Computed values

Q: What does ωB97M-V without VV10//ωB97X-D3(BJ) give for gaseous MoO2H(iPr-amd) (name: (N,N'-diisopropylacetamidinato)hydridodioxomolybdenum)?
A: The permanent dipole moment is 6.92 D.

Task: estimate the CCSD(T)//ωB97X-D3(BJ) result for the gas-phase addition VOCl3 + BCl3 → V(BCl2O)Cl4 (remark: not checked against measurements; its basis overbinds saddles with such heavy atoms, so the barrier is probably too low).
Answer: H(TS) − ΣH(isolated starting reactants) at 298 K for step 1 of 2 on the singlet path 60.8 kJ mol⁻¹

Task: estimate the HSE06 on r²SCAN geometries result for O_As at the Al core of the 30° Shockley partial dislocation in AlAs (aluminum arsenide) (F-43m) (Burgers vector 1/6⟨112⟩, line along ⟨110⟩, glide plane (111), core structure: glide set, with its core atoms paired along the line, one defect per 16.1 Å of line) (remark: not checked against measurements; includes the potential of a charged line, which depends on the cell).
Answer: core-site defect level (+1/-1) above bulk Ev 1.47 eV

Task: estimate the PBEsol on HSE06 geometries result for Si substituting for La (Si_La) in hexagonal lanthana (charge 0, spin 1/2, about Cs symmetry, nucleus: La with 7 O at 2.37 to 2.84 Å, 3.92 Å from the atom with the most spin) (remark: this charge is never the stable one; probably depends on the cell's size).
Answer: Voronoi spin population of the atom 0.050 electrons

Task: estimate the r²SCAN result for a Ga atom (neighbours O at 1.80, 1.85 and 1.90 Å; H at 1.66 Å; nearest metal Ga at 3.07 Å; 1.66 Å from the defect) at an O vacancy holding one H (charge +1; as H on metal; the missing O was bonded to 1 In and 2 Ga; nearest metals Ga at 1.7 Å, In at 2.2 Å, Ga at 2.4 Å, In at 3.2 Å and Ga at 3.6 Å) in amorphous In-Ga oxide (In:Ga = 1:2) (remark: such values missed their lab check; a learned potential made the glass).
Answer: ⁷¹Ga quadrupolar coupling constant C_Q -18.4 MHz and quadrupolar asymmetry parameter ηQ 0.73

Q: What does RPBE on r²SCAN geometries give for an Li atom dissolved interstitially in amorphous Ti42Si8N50 (initially placed in the largest voids and relaxed, averaged over sites) (remark: not checked against measurements; a learned potential made the glass; the glass settled further at some sites)?
A: The E_sol (ref. bulk Li) is -0.84 eV.

Q: What does r²SCAN give for the 12 non-hydroxyl O atoms (those within 4 Å of the defect) at interstitial H (charge -1; as a hydroxyl; nearest metals Zn at 2.2 Å, Ga at 2.6 Å, Ga at 2.7 Å, Ga at 2.8 Å and Ga at 2.9 Å) in Ga-Zn-O in the amorphous phase (Ga:Zn at. ratio 5:1) (remark: not checked against measurements; a learned potential made the glass; metals trap two of the electrons; includes a lasting rearrangement of the glass; without the cell's charged background, about 0.2 eV higher per unit of positive charge)?
A: The average initial-state O 1s core-level binding energy shift relative to the same atoms in the defect-free structure is -0.10 eV.

Q: What does HSE06 give for MoB-type tungsten monoboride (remark: not checked against measurements)?
A: The ballistic conductance per unit area across the (001) plane is 0.545 ×10¹⁵ S/m², the ballistic conductance per unit area across the (100) plane is 0.772 ×10¹⁵ S/m², the ballistic conductance per unit area across the (110) plane is 0.747 ×10¹⁵ S/m², the ballistic conductance per unit area across the (101) plane is 0.767 ×10¹⁵ S/m², the ballistic conductance per unit area across the (111) plane is 0.746 ×10¹⁵ S/m² and the orientation-averaged ballistic conductance per unit area is 0.703 ×10¹⁵ S/m².

Task: estimate the r²SCAN+rVV10 result for initially bare GaAs(110), after adsorbing 6.7 HBr per nm² (1.35 nm² cell) (remark: a rebuilt layer, which a real surface needn't reach; from a provisional projection).
Answer: bond-averaged H-As ICOHP for added H atoms with As coordination number 1 -6.17 eV and average H–As ICOBI of added H atoms coordinated to 1 As 0.94

Task: estimate the PBEsol result for a single Al adatom on clean InAs(110) (remark: the same calculation in r2SCAN+rVV10 missed its lab check on metal adatoms; the adatom is metastable, as it's lower once it enters or rearranges the surface).
Answer: adatom binding energy relative to the free atom (negative = bound) -2.627 eV

Q: What does r²SCAN-D4/SMD//B3LYP-D4 give for the combined attack of H3PO4 and H3O⁺ on B(OH)F–OSi(OH)3 with B–O bond rupture in water (molecular model of borosilicate glass) (associative route in 1 M pre-associated etchant with 3 extra explicit solvent waters) (remark: this method missed its lab check)?
A: The complexation free energy at 25 °C (reactant complex minus separated reactants) is 18.1 kJ mol⁻¹, the G(TS1) − G(separated reactants) for B–O formation at 25 °C is 35.4 kJ mol⁻¹, the relative Gibbs energy of the intermediate adduct (25 °C, separated reactants taken as zero) is 13.0 kJ mol⁻¹, the Gibbs free energy of TS2 (B–O bond cleavage with H transfer) relative to the separated reactants at 25 °C is 50.6 kJ mol⁻¹ and the Gibbs energy ΔG of the post-reactive complex relative to the reactants at infinite separation (25 °C) is 33.1 kJ mol⁻¹.

Task: estimate the rev-vdW-DF2//r²SCAN+rVV10 result for the etch step *Ga + *OH + HBr(g) → *Ga-Br + H2O(g) (HBr turning OH into H2O; once the site has reacted with 1 HBr) on bare β-Ga2O3(010) (1.37 nm² cell) (remark: not checked against measurements; a barrierless path may exist; the barrier may be largely the molecule's release from another site; the surface is metastable, as it has a lower form).
Answer: activation barrier relative to the adsorbed reactants 0.46 eV, ΔE‡ measured from the separated reactants -0.12 eV and E(TS) − E(adsorbed products) 1.14 eV

Q: What does r²SCAN with HSE06 band edges give for a F interstitial (F_i) in Aurivillius-phase strontium bismuth tantalate (Cmc21) (remark: a lower state may be missing)?
A: The zero-phonon line energy E_ZPL for capture of an electron by the defect with charge 0 is 2.49 eV, the lattice relaxation energy for electron capture by the 0 charge state is 1.58 eV, the mean phonon energy Eph for capture of an electron by the 0 charge state is 53 meV, the Huang–Rhys factor S (lower bound, electron capture, q = 0) is 29.6, the classical ΔEb for nonradiative electron capture at charge 0 is 0.13 eV and the FWHM at room temperature of the luminescence from electron capture by a centre of charge 0 is 0.78 eV.

Q: What does ωB97M-V//ωB97X-D3(BJ) give for gaseous FeCpEt(CO)2 (name: dicarbonyl(cyclopentadienyl)(ethyl)iron)?
A: The Fe(3d) character of the hole left by vertical ionisation is 82 %, the C(2p) character of the hole left by vertical ionisation is 11 %, the O(2p) character of the hole left by vertical ionisation is 4 % and the rms radius of the hole orbital for vertical ionization is 1.2 Å.

Q: What does r²SCAN on r²SCAN+rVV10 geometries give for a polar o-phase (Pca21) ZrO2 (010) film with 6 layers of metal ions and vacuum on both sides (polarization along c, 2×1 supercell of 54 Å², unpassivated, 1 La on Zr sites plus 1 H_i, dopants at the surface cation layer) (remark: the same calculation in r2SCAN+rVV10 missed its lab check; the doped film is only metastable with the dopants in the middle)?
A: The energy change on moving La from the middle of the film to the given site (negative if favorable) is -1.630 eV per La.

Task: estimate the r²SCAN molecular dynamics result for the recoil ejection of AlF from the surface of (100) surface of aluminum, initially bare, with 0.8 fluorine atoms added per square nanometer (AlF with its shared ligands kicked outward normal to the surface, its Al bonded to 8 surface Al atoms and its F atoms making 1 bonds to surface Al, Al 1.16 Å under the uppermost atom, 1.27 nm², 0 K, one run at 3.124 eV recoil).
Answer: AlF height at 161.05 fs relative to its initial position 3.53 Å

Q: What does B3LYP-D4/C-PCM with no outer waters give for the [La(C3H2O4)(OH)(H2O)6] species in an aqueous medium (distorted dodecahedral, singlet, ligand bound by 1 carboxyl O; ligand, in any protonation state: malonate)?
A: The r(O–H) for the most positive H is 0.970 Å, the zero point energy EZP is 547.3 kJ mol⁻¹ and the number of atoms coordinated to La is 8.

Q: What does r²SCAN give for an In atom (bonded to 4 O; 3.73 Å from the defect) at an O vacancy with one H 4.2 Å away (charge -1; as H on metal; the missing O was bonded to 2 In and 1 Zn; the metals nearest to the vacant site are In at 1.6 Å, In at 1.8 Å, Zn at 2.2 Å, Zn at 2.6 Å and In at 3.4 Å) in InGaZnO4 in a low-density amorphous state at 5.24 g/cm³ (remark: such values missed their lab check, which had only other elements; a learned potential made the glass; metals trap two of the electrons, and in HSE06 such forms are almost never as stable as charge +1)?
A: The quadrupole coupling constant C_Q of ¹¹⁵In is 267 MHz and the quadrupolar asymmetry parameter ηQ is 0.70.

Task: estimate the rev-vdW-DF2 with HSE06 band edges result for interstitial Ag in γ-InSe (R3m) (with the pure elements as reservoirs) (remark: a lower state may be missing; not checked against measurements).
Answer: defect formation energy with EF halfway between the VBM and CBM 0.87 eV and stable charge state q at midgap EF 1 e

Task: estimate the LAK on r²SCAN geometries result for an O atom (bonded to 1 Ga and 2 Zn; 3.62 Å from the defect) at interstitial H (charge -1; as a hydroxyl; nearest metals Zn at 2.4 Å, Zn at 2.5 Å, Ga at 2.6 Å, Ga at 2.8 Å and Zn at 3.0 Å) in Ga-Zn-O in the amorphous phase (Ga:Zn at. ratio 1:1) (remark: such values missed their lab check; a learned potential made the glass; metals trap two of the electrons; includes a lasting rearrangement of the glass; the sign means little, as η is near 1).
Answer: ¹⁷O quadrupole coupling constant (C_Q) 4.51 MHz

Q: What does DD-r²SCAN give for the Mg–Si complex (Mg_Si–Si_N) in beta-silicon nitride (lowest-energy configuration for each charge state) (remark: not checked against measurements)?
A: The relaxation volume in charge state 0 is 6.9 Å3.

Q: What does r²SCAN+rVV10 give for a shorted capacitor of polar (Pca21) ZrO2 (001) between C-ended TiC(111) electrodes (8 cation planes thick, rock-salt TiC strained to fit the film, single domain, polarization counted from cubic fluorite, polarity named as it started, planes counted from the interface that the polarization points away from) (remark: not checked against measurements; the film didn't stay uniform, so its phase and any polarization are only the starting ones; an electrode reconstructed; an interface reacted)?
A: The average Bader charge of the cations in cation plane 7 is 2.67 e and the average Bader charge of the cations in cation plane 8 is 2.46 e.

Task: estimate the rev-vdW-DF2 result for the reaction Ti(N(CH3)2)2Cl2* + H* → Ti(N(CH3)2)Cl2* + HN(CH3)2* on Si-terminated C49-TiSi2(021) (axes a < c < b).
Answer: length of the breaking Ti-N bond in the transition state 3.01 Å, transition-state N–H distance for the bond being formed 1.31 Å, absolute value of the transition-state imaginary frequency, frozen slab 1280 cm-1, net adsorbate charge at the transition state from Bader analysis -0.98 e and E_ZPE(TS) − E_ZPE(IS) -0.04 eV

Q: What does r²SCAN give for Fe substituting for Al (Fe_Al) in 2H-aluminum nitride (net spin moment: 5 μB for charge 0, 4 μB for charge -1) (remark: such values missed their lab check)?
A: The relaxation energy in charge state 0, from the equilibrium geometry of charge state -1 is 0.63 eV, the Huang–Rhys factor in charge state 0, starting from the geometry of charge state -1 is 7.0, the effective harmonic phonon energy of the q = 0 potential energy curve in the 0/-1 configuration coordinate diagram is 82 meV, the relaxation energy in charge state -1, from the equilibrium geometry of charge state 0 is 0.62 eV, the Huang–Rhys factor in charge state -1, starting from the geometry of charge state 0 is 7.1 and the effective harmonic phonon energy of the q = -1 potential energy curve in the 0/-1 configuration coordinate diagram is 78 meV.